Relaxed structures from a DFT study of an In dangling bond (backed by two P and one O) near the interface of Al2O3 on In-terminated InP(001)

They can include metastable forms and reference structures, such as a clean host or a free molecule. Learned potentials proposed many of the starting structures, and made any amorphous part.

A reaction's end (Al58FH3In56O98P48), relaxed in r2SCAN:
264
Lattice="11.8136 0 0 0 11.8136 0 0.3338 0.4991 31.6408" pbc="T T T"
In 6.438 5.746 0.018
In 0.51 0.163 0.13
In 2.836 3.455 0.13
In 11.491 6.278 0.147
O 7.918 10.917 0.14
In 8.981 3.073 0.184
In 5.998 0.156 0.405
In 8.939 9.287 0.945
In 2.956 9.122 1.046
P 4.61 4.74 1.628
P 1.647 1.82 1.741
P 7.472 1.762 1.749
P 10.281 4.679 1.723
P 1.38 7.404 1.827
P 7.341 7.523 1.778
P 10.692 10.8 1.895
P 4.604 10.646 2.054
In 9.02 0.341 3.235
In 0.067 3.237 3.153
In 5.997 3.282 3.19
In 3.114 6.092 3.223
In 3.031 0.384 3.337
In 8.86 6.128 3.276
In 0.102 9.109 3.323
In 6.012 9.016 3.391
P 10.445 1.813 4.75
P 1.583 4.649 4.69
P 10.396 7.608 4.727
P 7.548 10.596 4.702
P 4.582 1.801 4.753
P 7.436 4.672 4.792
P 4.458 7.606 4.802
P 1.603 10.607 4.767
In 6.037 0.249 6.179
In 0.08 0.272 6.192
In 3.041 3.209 6.217
In 8.953 3.228 6.242
In 0.113 6.149 6.17
In 8.966 9.114 6.216
In 5.972 6.149 6.253
In 3.041 9.142 6.264
P 1.567 1.727 7.691
P 7.482 1.724 7.701
P 4.497 4.676 7.719
P 10.447 4.703 7.695
P 1.551 7.638 7.692
P 7.467 7.651 7.693
P 4.549 10.613 7.698
P 10.431 10.598 7.686
In 8.955 0.245 9.171
In 3.043 0.256 9.165
In 5.993 3.201 9.166
In 11.901 3.202 9.165
In 3.025 6.162 9.167
In 8.957 6.177 9.154
In 5.994 9.118 9.177
In 11.884 9.111 9.162
P 4.51 1.738 10.649
P 1.538 4.704 10.647
P 7.476 4.698 10.627
P 4.522 7.614 10.644
P 1.539 10.598 10.636
P 10.433 1.719 10.652
P 10.426 7.632 10.66
P 7.476 10.584 10.653
In 6.013 0.276 12.106
In 3.015 3.224 12.092
In 8.959 3.227 12.09
In 6.013 6.156 12.137
In 2.99 9.071 12.061
In 8.934 9.091 12.124
In 11.884 0.235 12.157
In 11.884 6.152 12.158
P 4.489 10.551 13.47
P 1.524 1.792 13.59
P 7.486 1.781 13.57
P 4.506 4.669 13.585
P 10.417 4.656 13.639
P 7.516 7.594 13.647
P 1.539 7.651 13.63
P 10.372 10.563 13.625
In 3.051 0.25 14.897
In 3.019 6.126 15.047
In 6.002 9.172 14.964
In 8.931 0.304 15.066
In 5.96 3.184 15.069
In 11.782 9.033 15.123
In 11.854 3.194 15.174
In 8.969 6.083 15.175
P 4.646 1.478 16.444
P 4.62 7.59 16.445
P 1.433 10.743 16.364
P 7.292 10.77 16.463
P 7.443 4.576 16.641
P 1.575 4.705 16.589
P 10.415 1.65 16.663
P 10.505 7.452 16.747
In 2.977 9.119 17.455
In 8.82 9.116 17.538
In 3.035 2.927 17.642
In 6.325 6.425 17.961
In 0.331 0.413 18.173
In 8.843 2.985 18.168
In 6.032 0.341 18.441
O 1.488 7.952 18.361
In 0.488 6.156 18.462
O 7.296 8.102 18.598
O 1.495 2.02 18.776
O 7.758 1.4 19.136
O 4.411 3.313 19.152
H 9.596 4.049 19.306
O 2.642 10.15 19.313
O 8.59 10.239 19.357
O 4.291 0.669 19.747
O 3.308 5.975 19.679
Al 1.284 8.995 19.747
O 5.596 10.231 19.8
O 0.658 4.581 19.912
Al 7.106 9.289 19.91
Al 4.543 4.819 19.995
O 6.018 5.822 19.966
O 11.382 9.326 19.984
O 11.513 11.77 20.098
Al 1.078 2.902 20.23
Al 10.066 10.646 20.316
Al 3.945 10.834 20.32
O 11.699 6.933 20.632
Al 4.332 2.224 20.724
Al 7.921 1.409 20.941
O 11.366 2.451 21.004
O 6.205 2.172 21.114
O 2.225 8.319 21.104
O 2.55 2.911 21.22
Al 3.022 6.789 21.159
O 9.485 0.441 21.325
Al 0.388 5.476 21.399
O 7.1 8.227 21.378
Al 6.141 6.707 21.539
Al 10.918 8.323 21.492
O 4.696 4.009 21.586
O 9.522 9.541 21.606
O 8.48 3.049 21.693
Al 11.327 0.777 21.785
O 3.143 10.631 21.994
Al 10.206 3.239 22.127
Al 6.643 3.671 22.111
O 7.25 11.943 22.117
O 2.053 5.624 22.152
O 4.478 6.87 22.152
O 4.222 1.17 22.321
O 10.861 4.871 22.399
O 1.191 0.885 22.542
Al 3.015 4.043 22.59
O 6.858 5.429 22.552
O 9.8 7.369 22.615
Al 2.111 9.237 22.636
Al 8.413 8.555 22.666
O 0.288 9.04 22.675
Al 5.9 1.07 22.775
Al 8.897 11.498 22.992
Al 2.812 12.127 22.974
O 10.791 11.451 23.208
O 10.909 2.287 23.45
O 6.425 2.678 23.564
Al 10.159 6.003 23.638
O 1.547 3.693 23.749
O 2.831 8.075 23.795
O 8.475 9.97 23.849
Al 0.956 2.017 23.942
O 4.09 4.681 23.909
Al 3.758 6.519 23.991
O 7.553 7.684 24.008
Al 11.707 10.2 23.98
O 8.745 1.093 24.142
Al 7.134 6.004 24.255
O 1.719 10.3 24.251
O 8.85 5.172 24.449
O 6.062 0.436 24.547
O 2.752 1.198 24.53
O 11.634 6.346 24.583
Al 7.25 1.734 24.781
Al 1.092 5.082 24.835
O 5.263 6.839 24.851
Al 10.208 1.614 25.096
Al 2.326 8.937 25.261
Al 8.113 8.934 25.273
O 12.001 1.383 25.395
Al 4.989 4.437 25.403
O 6.706 4.744 25.435
O 2.527 5.929 25.367
O 10.915 9.539 25.408
O 6.293 9.548 25.539
O 9.367 7.571 25.76
Al 8.441 4.112 25.91
Al 11.288 7.74 25.87
Al 3.661 1.303 26.038
O 10.13 3.288 25.987
Al 5.33 8.165 26.027
Al 6.054 11.228 25.984
O 7.746 2.476 26.237
O 4.632 2.848 26.211
O 0.954 4.252 26.41
O 1.167 8.287 26.395
O 3.655 8.713 26.381
O 9.666 0.448 26.485
O 4.54 11.732 26.73
O 8.499 9.716 26.879
Al 10.19 10.502 26.885
Al 0.693 0.916 26.971
O 4.427 5.279 26.997
Al 2.53 5.046 27.099
Al 11.359 3.555 27.236
O 11.031 6.517 27.198
O 12.002 11.124 27.234
O 2.355 1.318 27.275
Al 9.27 6.638 27.251
O 6.457 7.508 27.277
O 8.588 5.041 27.448
O 6.9 12.02 27.369
Al 8.355 1.269 27.596
Al 2.518 8.044 27.765
Al 4.742 3.656 27.919
O 11.522 1.958 28.034
O 1.86 6.37 28.102
O 2.975 3.662 28.221
Al 7.559 8.882 28.234
Al 5.483 6.33 28.286
O 10.713 9.439 28.432
Al 5.402 11.708 28.524
O 6.103 4.633 28.644
Al 12.014 6.108 28.57
O 4.071 7.508 28.574
O 8.756 7.493 28.646
O 5.88 9.78 28.562
O 4.872 2.102 28.834
O 8.437 2.659 28.757
O 11.623 4.397 28.806
Al 0.343 10.336 28.781
Al 2.955 1.837 28.893
Al 7.836 4.261 28.926
O 1.927 9.482 28.883
O 9.214 12.131 29.04
O 3.663 11.87 29.273
Al 10.677 1.199 29.431
Al 5.08 8.556 29.57
Al 9.921 8.404 29.681
O 8.331 9.562 29.737
H 5.13 2.152 29.791
O 11.375 7.102 29.795
O 6.104 7.151 29.918
O 11.823 11.706 29.904
Al 2.943 10.482 29.997
O 6.439 11.974 29.993
Al 8.063 11.249 30.051
O 1.761 2.201 30.161
Al 0.529 3.514 30.204
H 3.948 4.478 30.319
O 8.1 4.849 30.62
O 10.897 2.472 30.724
O 4.114 9.371 30.727
O 1.133 4.806 31.214
F 4.921 2.162 31.432
O 10.335 8.507 31.409
O 2.112 10.872 31.475

A reaction's end (Al58FH3In56O98P48), relaxed in r2SCAN:
264
Lattice="11.8136 0 0 0 11.8136 0 0.3338 0.4991 31.6408" pbc="T T T"
F 4.105 1.47 0.093
In 8.993 3.05 0.177
In 11.493 6.255 0.166
O 7.763 10.847 0.159
In 0.351 11.77 0.225
In 2.602 3.085 0.313
In 5.857 0.153 0.368
In 8.75 9.158 0.842
In 2.938 9.052 0.99
P 4.459 4.593 1.39
P 7.418 1.713 1.686
P 10.262 4.639 1.729
P 1.346 7.374 1.818
P 7.217 7.399 1.786
P 1.368 1.582 1.913
P 10.513 10.621 1.893
P 4.542 10.585 2.052
In 5.876 3.196 3.079
In 3.028 5.955 3.121
In 8.901 0.254 3.203
In 11.717 3.158 3.246
In 8.792 6.047 3.264
In 11.831 9.018 3.326
In 2.945 0.238 3.384
In 5.91 8.935 3.387
P 4.502 1.733 4.711
P 1.515 4.566 4.67
P 7.314 4.581 4.722
P 4.358 7.47 4.743
P 10.317 7.519 4.727
P 7.459 10.507 4.691
P 10.296 1.698 4.78
P 1.501 10.493 4.799
In 5.954 0.179 6.156
In 11.809 0.196 6.203
In 2.98 3.138 6.202
In 8.814 3.153 6.229
In 5.899 6.07 6.223
In 11.857 6.066 6.162
In 2.963 9.011 6.246
In 8.895 9.044 6.208
P 7.383 1.644 7.705
P 1.5 1.662 7.674
P 4.433 4.606 7.707
P 10.354 4.618 7.662
P 1.475 7.544 7.697
P 7.392 7.575 7.669
P 4.469 10.523 7.659
P 10.355 10.523 7.692
In 2.984 0.185 9.142
In 11.833 3.143 9.146
In 8.897 6.116 9.137
In 8.888 0.187 9.169
In 5.923 3.143 9.172
In 2.971 6.092 9.17
In 11.827 9.047 9.162
In 5.933 9.058 9.157
P 4.444 1.671 10.639
P 10.376 1.663 10.642
P 1.474 4.641 10.636
P 7.422 4.643 10.619
P 4.469 7.559 10.634
P 10.367 7.568 10.649
P 1.486 10.54 10.625
P 7.413 10.523 10.643
In 5.968 0.232 12.102
In 11.843 0.192 12.149
In 2.966 3.174 12.085
In 8.919 3.187 12.086
In 5.973 6.114 12.133
In 2.953 9.03 12.058
In 8.891 9.046 12.114
In 11.841 6.107 12.154
P 4.45 10.513 13.471
P 1.482 1.75 13.586
P 7.448 1.741 13.562
P 4.466 4.624 13.572
P 10.381 4.614 13.637
P 1.502 7.611 13.621
P 7.48 7.555 13.64
P 10.333 10.522 13.613
In 3.026 12.042 14.901
In 2.997 6.097 15.041
In 5.986 9.151 14.961
In 8.911 0.28 15.062
In 5.933 3.157 15.067
In 11.76 9.01 15.117
In 11.836 3.17 15.178
In 8.941 6.054 15.173
P 4.627 1.453 16.448
P 4.607 7.567 16.432
P 1.405 10.725 16.363
P 7.276 10.753 16.461
P 7.413 4.558 16.64
P 1.559 4.684 16.59
P 10.399 1.627 16.661
P 10.484 7.432 16.74
In 2.977 9.112 17.436
In 8.821 9.117 17.541
In 3.046 2.927 17.657
In 6.323 6.433 17.962
In 0.336 0.419 18.181
In 8.838 2.981 18.164
O 1.491 7.948 18.349
In 6.04 0.344 18.456
In 0.471 6.162 18.453
O 7.292 8.113 18.602
O 1.501 2.025 18.785
O 7.766 1.4 19.148
O 4.435 3.314 19.152
H 9.613 4.059 19.274
O 2.665 10.153 19.29
O 8.609 10.248 19.355
O 3.362 5.99 19.658
Al 1.299 9 19.73
O 4.303 0.684 19.757
O 5.617 10.251 19.803
O 0.682 4.598 19.907
Al 7.125 9.302 19.917
Al 4.581 4.822 19.992
O 6.06 5.821 19.967
O 11.405 9.35 19.974
O 11.53 11.793 20.109
Al 1.099 2.919 20.239
Al 10.083 10.669 20.321
Al 3.957 10.846 20.312
O 11.714 6.955 20.621
Al 4.357 2.232 20.746
Al 7.936 1.426 20.959
O 11.385 2.476 21.01
O 6.227 2.185 21.128
Al 3.06 6.808 21.132
O 2.245 8.33 21.084
O 2.574 2.936 21.225
O 9.503 0.463 21.335
Al 0.418 5.503 21.391
O 7.138 8.245 21.385
Al 6.177 6.724 21.532
Al 10.947 8.349 21.49
O 4.727 4.022 21.584
O 9.552 9.558 21.603
O 8.507 3.071 21.698
Al 11.353 0.806 21.796
O 3.159 10.653 21.973
Al 10.233 3.269 22.139
Al 6.671 3.688 22.122
O 2.084 5.652 22.126
O 4.513 6.915 22.128
O 7.278 11.969 22.15
O 4.245 1.176 22.349
O 10.898 4.9 22.398
O 1.217 0.916 22.551
Al 3.04 4.08 22.587
O 6.894 5.454 22.553
O 9.844 7.4 22.628
Al 2.14 9.261 22.608
Al 8.453 8.586 22.68
O 0.321 9.076 22.671
Al 5.922 1.085 22.817
Al 8.925 11.542 23.02
Al 2.826 12.128 23.003
O 10.82 11.487 23.213
O 10.943 2.322 23.462
O 6.463 2.697 23.577
Al 10.223 6.037 23.646
O 1.587 3.735 23.767
O 2.864 8.118 23.776
O 4.123 4.756 23.868
O 8.529 10.002 23.86
Al 1.002 2.051 23.958
Al 3.798 6.576 23.968
O 7.596 7.728 24.026
Al 11.754 10.246 23.973
O 8.783 1.129 24.18
Al 7.196 6.042 24.247
O 1.777 10.361 24.217
O 8.907 5.213 24.445
O 2.76 1.237 24.547
O 6.101 0.46 24.587
O 11.699 6.376 24.591
Al 7.277 1.766 24.815
O 5.301 6.872 24.84
Al 1.16 5.117 24.873
Al 10.255 1.667 25.115
Al 2.394 9.002 25.238
Al 8.163 8.982 25.294
O 12.042 1.443 25.423
Al 5.023 4.552 25.368
O 6.758 4.781 25.416
O 2.594 5.976 25.381
O 10.99 9.599 25.418
O 6.354 9.599 25.575
O 9.442 7.623 25.748
Al 8.493 4.159 25.9
Al 11.358 7.791 25.864
O 10.192 3.345 25.993
Al 5.406 8.193 26.037
Al 3.674 1.411 26.053
O 4.616 2.964 26.122
Al 6.063 11.268 26.052
O 7.795 2.531 26.259
O 3.728 8.785 26.347
O 1.239 8.345 26.372
O 9.728 0.502 26.524
O 1.035 4.304 26.462
O 4.549 11.835 26.747
O 8.588 9.757 26.9
Al 10.266 10.548 26.897
Al 0.751 1.005 27.006
O 4.512 5.345 26.98
Al 2.628 5.121 27.137
O 11.098 6.574 27.199
Al 9.331 6.684 27.233
O 6.581 7.481 27.216
O 2.387 1.488 27.314
Al 11.405 3.625 27.258
O 12.068 11.203 27.251
O 8.661 5.085 27.432
O 6.922 12.123 27.389
Al 8.414 1.309 27.604
Al 2.601 8.118 27.738
Al 4.839 3.669 27.866
O 11.577 2.035 28.083
O 1.935 6.456 28.103
Al 5.576 6.352 28.232
Al 7.669 8.899 28.26
O 3.112 3.837 28.36
O 10.806 9.478 28.45
O 4.168 7.565 28.509
Al 5.368 12.181 28.516
O 4.9 2.111 28.647
O 6.196 4.653 28.604
Al 12.096 6.179 28.56
O 6.09 9.703 28.604
O 8.64 2.715 28.747
O 8.851 7.515 28.655
O 11.677 4.476 28.834
O 2.008 9.55 28.849
Al 0.421 10.4 28.785
Al 3.089 1.958 28.934
Al 7.928 4.287 28.901
O 9.196 12.153 29.084
O 3.657 11.974 29.311
Al 10.645 1.271 29.427
Al 5.174 8.576 29.553
Al 10.019 8.419 29.692
O 11.512 7.176 29.807
O 8.47 9.576 29.793
O 6.13 7.112 29.902
O 11.828 11.777 29.903
Al 3.018 10.535 29.977
Al 8.008 11.245 30.043
O 6.413 12.041 29.985
Al 0.56 3.542 30.201
O 1.931 2.374 30.255
H 6.149 2.792 30.333
O 8.192 4.879 30.598
O 10.938 2.503 30.741
O 4.175 9.398 30.698
H 6.539 3.137 30.865
O 1.205 4.781 31.27
O 2.087 10.812 31.439
O 10.298 8.382 31.456
In 6.784 6.185 31.603

A reaction's end (Al58FH3In56O98P48), relaxed in r2SCAN:
264
Lattice="11.8136 0 0 0 11.8136 0 0.3338 0.4991 31.6408" pbc="T T T"
In 6.455 5.765 0.025
In 0.512 0.136 0.112
O 7.957 10.863 0.088
In 2.749 3.346 0.242
In 11.476 6.332 0.171
In 8.886 3.017 0.271
In 6.237 0.21 0.432
In 8.952 9.265 0.948
In 2.985 9.136 1.034
P 4.542 4.752 1.582
P 10.283 4.67 1.707
P 1.555 1.74 1.84
P 1.379 7.439 1.832
P 7.329 7.524 1.789
P 10.659 10.808 1.923
P 4.62 10.722 1.995
P 7.445 1.797 2.053
In 11.829 3.228 3.204
In 3.074 6.098 3.225
In 5.866 3.317 3.288
In 8.852 6.114 3.277
In 0.08 9.116 3.338
In 3.015 0.342 3.383
In 9.021 0.297 3.374
In 5.976 9.053 3.368
P 1.556 4.65 4.706
P 10.374 7.601 4.737
P 4.503 1.793 4.825
P 10.433 1.817 4.831
P 7.394 4.703 4.81
P 4.436 7.619 4.786
P 1.579 10.585 4.806
P 7.508 10.558 4.765
In 6.005 0.246 6.212
In 0.079 0.267 6.242
In 0.085 6.146 6.187
In 2.982 3.217 6.27
In 8.897 3.237 6.267
In 5.947 6.184 6.272
In 3.021 9.12 6.288
In 8.943 9.082 6.253
P 1.538 1.728 7.747
P 7.448 1.722 7.727
P 4.474 4.689 7.729
P 10.412 4.703 7.71
P 1.526 7.625 7.714
P 7.441 7.648 7.738
P 4.518 10.604 7.722
P 10.409 10.588 7.705
In 8.934 0.242 9.185
In 3.027 0.251 9.198
In 5.962 3.209 9.183
In 11.86 3.206 9.194
In 3.004 6.159 9.191
In 8.936 6.171 9.185
In 5.97 9.124 9.207
In 11.865 9.107 9.182
P 7.453 4.693 10.648
P 4.492 1.74 10.668
P 10.405 1.713 10.673
P 1.514 4.703 10.663
P 4.501 7.612 10.664
P 10.409 7.63 10.679
P 1.517 10.592 10.655
P 7.458 10.587 10.672
In 6 0.281 12.123
In 2.994 3.224 12.106
In 8.937 3.225 12.109
In 2.972 9.07 12.079
In 8.918 9.092 12.138
In 11.864 0.233 12.172
In 5.995 6.157 12.155
In 11.867 6.152 12.176
P 4.476 10.55 13.477
P 1.507 1.79 13.598
P 7.472 1.78 13.588
P 4.489 4.666 13.595
P 10.403 4.652 13.649
P 1.524 7.65 13.644
P 10.355 10.562 13.638
P 7.503 7.593 13.656
In 3.04 0.251 14.901
In 5.992 9.175 14.97
In 8.921 0.307 15.081
In 5.945 3.185 15.078
In 3.007 6.125 15.056
In 11.769 9.032 15.132
In 11.843 3.193 15.183
In 8.955 6.08 15.181
P 4.637 1.474 16.444
P 4.615 7.589 16.443
P 1.423 10.742 16.364
P 7.282 10.77 16.47
P 7.432 4.574 16.645
P 1.564 4.704 16.593
P 10.411 1.65 16.672
P 10.492 7.449 16.75
In 2.974 9.119 17.447
In 8.815 9.118 17.54
In 3.034 2.929 17.64
In 6.32 6.429 17.958
In 0.334 0.412 18.175
In 8.841 2.99 18.173
O 1.486 7.948 18.349
In 6.029 0.346 18.445
In 0.469 6.159 18.456
O 7.289 8.106 18.597
O 1.497 2.019 18.773
O 7.766 1.395 19.129
O 4.419 3.302 19.142
H 9.598 4.066 19.298
O 2.64 10.151 19.302
O 8.592 10.238 19.358
O 4.286 0.665 19.739
O 3.334 5.969 19.656
Al 1.283 8.993 19.733
O 5.596 10.231 19.801
O 0.664 4.582 19.903
Al 7.107 9.291 19.912
Al 4.561 4.808 19.982
O 6.038 5.81 19.959
O 11.381 9.322 19.97
O 11.527 11.764 20.101
Al 1.084 2.904 20.226
Al 10.073 10.647 20.312
Al 3.944 10.832 20.312
O 11.699 6.933 20.62
Al 4.335 2.215 20.722
Al 7.925 1.401 20.937
O 11.371 2.45 20.992
O 6.207 2.153 21.099
Al 3.039 6.786 21.13
O 2.233 8.312 21.082
O 2.557 2.915 21.213
O 9.494 0.438 21.316
Al 0.398 5.478 21.389
O 7.116 8.222 21.374
Al 6.155 6.701 21.528
Al 10.926 8.324 21.483
O 4.712 3.998 21.571
O 9.534 9.545 21.607
O 8.486 3.043 21.681
Al 11.34 0.78 21.782
O 3.149 10.626 21.981
Al 10.212 3.24 22.116
Al 6.64 3.658 22.098
O 2.065 5.629 22.128
O 4.491 6.886 22.128
O 7.257 11.926 22.107
O 4.22 1.154 22.322
O 10.869 4.872 22.386
O 1.201 0.886 22.539
O 6.867 5.42 22.542
Al 3.022 4.05 22.578
O 9.817 7.371 22.615
Al 2.127 9.233 22.611
Al 8.425 8.551 22.664
O 0.306 9.042 22.657
Al 5.897 1.041 22.77
Al 8.91 11.485 22.977
Al 2.812 12.11 22.991
O 10.805 11.453 23.2
O 10.926 2.294 23.44
O 6.431 2.652 23.54
Al 10.182 6.003 23.634
O 1.56 3.702 23.746
O 2.843 8.083 23.778
O 8.489 9.964 23.844
Al 0.989 2.018 23.948
O 4.097 4.715 23.866
Al 3.765 6.533 23.96
O 7.559 7.682 24.006
Al 11.734 10.205 23.957
O 8.767 1.088 24.114
Al 7.149 5.997 24.241
O 1.746 10.315 24.227
O 8.868 5.171 24.435
O 6.08 0.404 24.548
O 2.738 1.213 24.535
O 11.66 6.334 24.581
Al 7.26 1.708 24.741
O 5.268 6.815 24.843
Al 1.128 5.079 24.85
Al 10.23 1.618 25.063
Al 2.355 8.95 25.245
Al 8.114 8.939 25.267
O 12.011 1.403 25.401
Al 4.974 4.527 25.388
O 6.718 4.735 25.418
O 2.555 5.938 25.37
O 10.956 9.534 25.383
O 6.303 9.546 25.554
O 9.398 7.574 25.737
Al 8.45 4.113 25.881
Al 11.321 7.734 25.858
O 10.145 3.293 25.994
Al 5.358 8.145 26.032
Al 6.007 11.22 26.024
Al 3.638 1.378 26.059
O 4.562 2.941 26.134
O 7.786 2.458 26.181
O 1.001 4.25 26.431
O 1.194 8.298 26.377
O 3.682 8.714 26.362
O 9.684 12.227 26.44
O 4.505 11.787 26.724
Al 10.236 10.47 26.843
O 8.54 9.708 26.865
Al 0.71 0.943 26.983
O 4.44 5.309 27.001
Al 2.567 5.064 27.137
Al 11.39 3.557 27.231
O 11.05 6.514 27.192
Al 9.29 6.649 27.227
O 6.499 7.437 27.235
O 12.025 11.142 27.23
O 2.339 1.428 27.301
O 8.597 5.048 27.427
O 6.882 12.048 27.372
Al 8.371 1.211 27.466
Al 2.545 8.063 27.752
Al 4.761 3.622 27.903
O 11.48 1.952 28.032
O 1.872 6.4 28.102
Al 7.599 8.87 28.228
Al 5.467 6.343 28.269
O 3.023 3.769 28.366
O 10.768 9.398 28.382
Al 5.336 12.111 28.544
O 4.85 2.04 28.621
O 8.266 2.734 28.614
Al 12.034 6.11 28.567
O 4.091 7.533 28.567
O 8.782 7.472 28.647
O 6.011 9.678 28.566
O 6.068 4.662 28.674
O 11.635 4.399 28.809
Al 0.374 10.322 28.759
Al 3.018 1.898 28.944
Al 7.795 4.432 28.921
O 1.959 9.492 28.865
O 9.152 12.26 29.025
O 3.621 11.922 29.318
Al 10.705 1.166 29.449
H 8.099 2.317 29.504
Al 5.129 8.567 29.569
Al 9.957 8.407 29.663
O 8.445 9.584 29.695
O 11.405 7.092 29.805
O 6.094 7.119 29.929
O 11.77 11.639 29.919
Al 2.973 10.488 29.988
Al 8.027 11.239 29.991
O 6.389 11.947 30.025
O 1.674 2.126 30.136
Al 0.514 3.484 30.202
O 8.14 4.91 30.616
O 10.849 2.478 30.712
O 4.136 9.372 30.72
H 4.226 3.056 30.826
F 7.851 2.181 30.89
O 1.249 4.741 31.194
O 10.356 8.499 31.405
O 2.098 10.838 31.462
